Simulation summary

According to r2SCAN meta-GGA, lithium tetrafluoroaurate (LiAuF4) (#15) has a band gap pressure coefficient of -56.6 meV/GPa, a theoretical ∂E_g/∂(ln V) of 1.49 eV, a theoretical rate of change of the minimum vertical gap with the natural logarithm of volume of 1.69 eV and a bulk modulus (K) of 26.4 GPa.
According to r2SCAN meta-GGA, paracostibite cobalt antimony sulfide has a band gap pressure coefficient of -8.9 meV/GPa, a theoretical ∂E_g/∂(ln V) of 1.03 eV, a theoretical rate of change of the minimum vertical gap with the natural logarithm of volume of 0.89 eV and a bulk modulus (K) of 116 GPa.